Simulation summary

| Crystal | Symmetry | Functional | Remark | Energy of mixing from Cu4BiAs3S4 and Cu4BiP3S4 in the Pm structure [meV/atom] |
|---|---|---|---|---|
| Cu4BiAs2PS4 | Pm | DFT-LDA | doubtful: it includes the strain energy of another functional's geometry | 1.729 |